Simulation summary

With AM05, we obtain for the (100) surface of BaAu3Ge in I4mm (9.5 Å film) a workfunction of 3.28 eV. With BLYP, we obtain for a neutral Hg vacancy (site 1 of 4) in CdHg4Se3Te2 in Cm (30-atom cell, from the pure elements) (remark: doubtful) a ΔEf of 2.14 eV. With PBEsol, we obtain for monoclinic IrO₁₄RhY₆ in No. 5 a mean separation ⟨d⟩ between iridium and its 6 closest neighbors of 1.950 Å and a mean separation ⟨d⟩ between rhodium and its 6 closest neighbors of 1.970 Å. With PBEsol, we obtain for tetragonal Ir₅Rh₄ (100) in No. 139 (12.1 Å thick film) a workfunction of 4.86 eV. Calculations on orthorhombic Cr₂V₃W₃ (010) in No. 71 (4.3 Å thick film) with r2SCAN yield a surface energy γ of 3.25 J/m2. Calculations on Ga3AlN3As in Pm with r2SCAN yield a V/N of 13.6 Å³ per atom. Calculations on Mg2Pd3As2 in C2/m with r2SCAN yield an E_form of -0.56 eV atom⁻¹. Calculations on In substituting for Si (InSi) in monoclinic tricopper silicide in No. 12 (sublattice concentration 1/8) with LDA (remark: doubtful: it includes the strain energy of another functional's geometry) yield a substitutional energy of 0.37 eV. With r2SCAN, we obtain for cubic AlAu₄ (001) in No. 198 (13.8 Å thick film) a surface energy γ of 1.09 J/m2. Calculations on I substituting for S in Zr3SSe4Te in P3m1 (1 in 4) with r2SCAN+rVV10 yield a near-Fermi-level density of states (DOS, window half-width ≈ 0.4 eV) of 0.246 states/eV per atom. With MS0, we obtain for the (010) surface of Hf2TiN in Immm (8.1 Å film) (remark: doubtful: it includes the strain energy of another functional's geometry) a surface energy γ of 1.99 J/m2. Calculations on tetragonal Cs₂F₅MoO (100) in No. 107 (6.4 Å thick film) with r2SCAN yield a total magnetic moment per atom of 0.11 μB per atom.